Simulation summary

Ge, boron–vacancy pair (Va_Ge–B_Ge), at the measured lattice, charge 0, spin 1/2, about Cs symmetry, nucleus: Ge with 3 Ge at 2.45 to 2.47 Å, with the most spin by r²SCAN on HSE06 geometries (remark: sensitive to the k-mesh; rough, as it's sensitive to the k-mesh; the isotropic part lacks core polarization) → isotropic component of the germanium-73 hyperfine tensor -168 MHz, ⁷³Ge dipolar hyperfine constant T (A∥ = a_iso + 2T) -19.3 MHz
zinc-blende SiGe (space group F-43m), B on Ge's site next to a vacancy of Si, an ordered alloy, charge 0, spin 1/2, about Cs symmetry, nucleus: Ge with 3 Si at 2.41 to 2.48 Å, 3.69 Å from the atom with the most spin, mean of 2 alike by DD-PBE0 on HSE06 geometries (remark: rough, as it's sensitive to the k-mesh; the isotropic part lacks core polarization) → isotropic component of the germanium-73 hyperfine tensor -32.4 MHz, ⁷³Ge dipolar hyperfine constant T (A∥ = a_iso + 2T) -2.01 MHz
rutile GeO2, vacancy–fluorine defect pair (Va_Ge–F_O), charge -2, spin 1/2, about Cs symmetry, nucleus: Ge with 6 O at 1.77 to 1.95 Å, 3.36 Å from the atom with the most spin, mean of 2 alike by r²SCAN on HSE06 geometries (remark: the isotropic part lacks core polarization) → isotropic component of the germanium-73 hyperfine tensor 1.91 MHz, ⁷³Ge dipolar hyperfine constant T (A∥ = a_iso + 2T) -0.07 MHz